Computed values

compound, space group, functional, remark, energy of formation [eV per atom]
Ba6NiAg, P-31c, DFT (PBEsol), -, -0.03
tetragonal Ca3Mn2O7, -, hybrid DFT (HSE06), not the ground state; doubtful: it includes the strain energy of another functional's geometry, -2.40
Ni7Cd, Fm-3m, DFT (PBEsol), -, 0.11
cubic BaVO3, -, hybrid DFT (HSE06), doubtful: it includes the strain energy of another functional's geometry, -2.79
Ba2MgBi2, Cmc21, DFT (PBEsol), -, -0.85
Hf2WCr2Mo, C2/m, DFT (r2SCAN), -, -0.01
V4Co5Bi5, I-4, DFT (r2SCAN), -, 0.13
TaMoWReSe8, Pmm2, r2SCAN+D3(BJ), -, -0.63
MnFeCo2As2, Pmc21, DFT (PBEsol), -, -0.26
IrSnTe4, P2/m, DFT (r2SCAN), doubtful: it includes the strain energy of another functional's geometry, -0.26
MgNi2Ga, Pm-3m, SOGGA, -, -0.34
Pb3HgTe4, P4/mmm, hybrid DFT (HSE06), doubtful: it includes the strain energy of another functional's geometry, -0.33
MoPtTe4, P-6m2, r2SCAN+rVV10, -, -0.17
Na2AlF5, Immm, DFT (PBEsol), -, -3.22
Sn2TiS2Se4, P3m1, MACE-MPA-0 (machine-learned potential), doubtful: it includes the strain energy of another functional's geometry, -0.57
Ru7Rh2Ni, P3m1, DFT (PBEsol), -, 0.02
In5AlN3P3, P3m1, hybrid DFT (HSE06), doubtful: it includes the strain energy of another functional's geometry, -0.11
Nb2TiWC4, P3m1, MACE-MPA-0 (machine-learned potential), -, -0.10
TaPt6Pb, Amm2, PET-OMat-S (machine-learned potential), -, -0.39
CaZrPI, R3m, DFT (PBEsol), -, -1.17
MoPd2, Cmcm, PET-OMat-S (machine-learned potential), -, -0.10
V3WSi2C6, P3m1, r2SCAN+rVV10, doubtful: it includes the strain energy of another functional's geometry, 0.07
UAs2O6, P-3m1, MS0, -, -1.78
ScPt5P, P4/mmm, DFT (PBEsol), -, -0.88